Computed values

Compound, Symmetry, System, Theory, Remark, Result
Sn2GeTe3, P-3m1, -, CHGNet 0.3.0 (machine-learned potential), -, average volume per atom 31 Å³ per atom
WTeO₆, P2₁, -, PBE, -, directional harmonic mean hole mass ⟨1/mh*⟩⁻¹ 1.397 m₀
Sc₂MnS₄Cl₂, I4/mmm, +1.5% [110]/[001] shear strain, PW91, -, net spin moment 0.3 μB per atom
cubic BaTiO₃, -, -1% (001) biaxial strain, WC, -, strain energy Es 2.933 meV atom⁻¹; mean biaxial stress (tension positive) -3.870 GPa
Sr₂Hg₂CTe, P6̄, under 0.5 GPa, PBE, -, a 7.971 angstrom; lattice parameter c 8.820 angstrom; ρ 7.350 g cm⁻³; average distance from each atom to its closest neighbor 2.894 angstrom; shortest Te–neighbor distance in the first coordination shell 3.189 angstrom; maximum first-shell bond length around tellurium 3.493 angstrom
Ru₂PtNi, P3m1, -, PBE, -, average volume per atom 14 Å³ per atom
PX-phase PbTiO₃, -, "ε_[110] = +2%, uniaxial", PBE, -, effective mass of electrons 1.09 m₀
cubic LaAlO₃, Pm3̄m, -1% (001) biaxial strain, optB86b-vdW, without LO-TO splitting, highest-frequency Γ mode without LO–TO splitting 707 cm^-1
Zn₅S₃SeTe, Imm2, -1.5% (001) biaxial strain, PBEsol, -, average volume per atom 21 Å³ per atom
GeSiO4, C2221, +3.6% shear strain between [010] and [100], PBEsol, -, directional harmonic mean hole mass ⟨1/mh*⟩⁻¹ 2.748 m₀; strain energy Es 1.421 meV atom⁻¹; shearing stress (τ) 0.974 GPa
Ga2InN3, I4/mmm, -, PET-OMat-S (machine-learned potential), -, formation enthalpy 0.1 eV/atom
AlB₃N₄, Imm2, -, PBE0@PBE, -, theoretical energy gap 4.7 eV